Calculated properties

The reaction O-H* + LaCp3 → O-La(C5H5)2* + CpH (first ligand exchange) on hydroxylated α-Al2O3 (0001) with a bridging OH density of 15.3 nm⁻² (1.37 nm² cell) was studied in RPBE//r²SCAN+rVV10 (remark: not checked against measurements; a ligand has slipped in that state), where its adsorption energy before reaction (negative if bound) equals 1.00 eV.

Within rev-vdW-DF2//r²SCAN+rVV10, the reaction Zn(C2H5)2(g) → ZnC2H5* + C2H5* (dissociative adsorption; ZnC2H5 goes to the N atom and C2H5 to the Al atom) at two bonded surface atoms (bare Al and bare N) on adsorbate-free AlN(11-20) (1.07 nm² cell) (remark: not checked against measurements) is found to have an adsorption energy before reaction (negative if bound) of -1.91 eV.

The reaction SiH3(NiPr2) → SiH3* + NiPr2* (dissociative adsorption) on bare Si(100)-p(2×2) with buckled dimers (1.18 nm² cell) was studied in HSE06-D3(BJ)//r²SCAN+rVV10 (remark: not checked against measurements), where its adsorption energy before reaction (negative if bound) equals -1.52 eV and its reaction energy (from the separated reactants to the product, at the best site found) equals -2.86 eV.

The etch step (*Ge)2GeF2 + HCl(g) → (*Ge)GeClF2 + *GeH (HCl breaking the Ge-Ge back bond; once the site has reacted with 1 HF) on Ge(111), with one H on each top Ge atom (1.25 nm² cell) was studied in RPBE//r²SCAN+rVV10 (remark: not checked against measurements), where its adsorption energy before reaction (negative if bound) equals -0.05 eV and its reaction energy (from the separated reactants to the product) equals 0.29 eV.

Within rev-vdW-DF2//r²SCAN+rVV10, the reaction O-H* + TiCl4 → O-TiCl3* + HCl (first ligand exchange) on amorphous HfO2 with 6.7 × 10¹⁴ OH groups/cm² (1.19 nm² cell) (remark: not checked against measurements; one patch of a glass that a learned potential made) is found to have an adsorption energy before reaction (negative if bound) of -1.75 eV, a reaction energy (from the separated reactants to the separated products) of -0.63 eV and a reaction energy (from the separated reactants to the separated products, at the best site found) of -1.20 eV.

Within HSE06-D3(BJ)//r²SCAN+rVV10 with a ωB97M-V cluster correction, the reaction O-SiH2I* + H2O2 → O-SiHI(OH)* + H2O (oxidant's insertion; following O-H* + SiH2I2 → O-SiH2I* + HI; the grafted Si is bonded to one O of the surface) on α-cristobalite SiO2(101) with a single-silanol density of 4.9 nm⁻² (1.63 nm² cell) (remark: not checked against measurements) is found to have an adsorption energy before reaction (negative if bound) of -0.70 eV.

The reaction NH2* + aniline → NHPh* + NH3 (surface group's replacement) on β-Si3N4(0001) with 6.0 NH2 and 6.0 NH per nm² (1.50 nm² cell) was studied in RPBE//r²SCAN+rVV10 (remark: not checked against measurements), where its adsorption energy before reaction (negative if bound) equals 0.16 eV, its reaction energy (from the separated reactants to the separated products) equals 0.78 eV, its reaction energy (from the separated reactants to the separated products, at the best site found) equals 0.31 eV, its reaction energy (from the separated reactants to the adsorbed products, before desorption) equals 0.97 eV and its desorption energy of the gaseous product equals -0.19 eV.

Within ωB97M-V//r²SCAN+rVV10, the ligand transfer O* + CF4 → O-CF3* + F*, which hands F to a top Ti atom (originally bonded to 5 O) on pristine anatase TiO2(101) (1.55 nm² cell) (remark: not checked against measurements) is found to have an adsorption energy before reaction (negative if bound) of -0.30 eV and a reaction energy (from the separated reactants to the product) of -1.35 eV.

Within HSE06-D3(BJ)//r²SCAN+rVV10 with a ωB97M-V cluster correction, the etch step H(g) → H (on the site's neighbour Si), with the surface's Ge-Si parted (the first reaction of H• near the Ge-Si back bond of (*Si)2(*SiCl)GeCl) on chlorine-passivated Si0.5Ge0.5(100)-2×1 surface with a single Cl bonded to every dimer atom (near the site: one Si that starts bonded to Si at 2.34, Ge at 2.39, Ge at 2.40 and Ge at 2.40 Å, 1.22 nm² cell) (remark: not checked against measurements; one random arrangement of the alloy) is found to have an adsorption energy before reaction (negative if bound) of -0.02 eV and a reaction energy (from the separated reactants to the product) of -1.13 eV.

Within HSE06-D3(BJ)//r²SCAN+rVV10, the reaction O-H* + Hf(NMe2)4 → O-Hf(NMe2)3* + HNMe2 (first ligand exchange) on hydroxylated wurtzite ZnO(10-10), with 3.0 terminal OH, 3.0 bridging OH and 3.0 H2O per nm² (1.34 nm² cell) (remark: not checked against measurements) is found to have an adsorption energy before reaction (negative if bound) of -1.50 eV, a reaction energy (from the separated reactants to the separated products) of -1.73 eV, a reaction energy (from the separated reactants to the separated products, at the best site found) of -1.78 eV and a reaction energy (from the separated reactants to the adsorbed products, before desorption) of -1.64 eV.

Within RPBE//r²SCAN+rVV10, the etch step CF3I(g) → CF3 (on 2 Mg and 1 O) + I (on 2 Mg), with the surface's Mg-O parted (CF3I breaking its C-I bond) on pristine MgO(100) (1.41 nm² cell) (remark: not checked against measurements) is found to have an adsorption energy before reaction (negative if bound) of 0.26 eV and a reaction energy (from the separated reactants to the product) of -0.58 eV.

Within RPBE//r²SCAN+rVV10, the ligand transfer F* + Al(CH3)3 → CH3* + AlF(CH3)2, which hands CH3 to the added Al atom (originally bonded to 5 F; already with 2 CH3 in place of as many F) on α-AlF3(01-12) carrying one AlF3 adspecies (1.92 nm² cell) (remark: not checked against measurements) is found to have an adsorption energy before reaction (negative if bound) of -0.60 eV and a reaction energy (from the separated reactants to the separated products, in the surface's lowest form found) of 0.78 eV.

The reaction H(g) + H* → H2(g) (abstraction by a radical) at a surface N atom on hydrogen-covered InN(000-1) (H on three top atoms in four, 1.30 nm² cell) was studied in HSE06-D3(BJ)//r²SCAN+rVV10 (remark: not checked against measurements), where its adsorption energy before reaction (negative if bound) equals -0.01 eV, its reaction energy (from the separated reactants to the separated products) equals 0.26 eV, its reaction energy (from the separated reactants to the adsorbed products, before desorption) equals 0.17 eV and its desorption energy of the gaseous product equals 0.09 eV.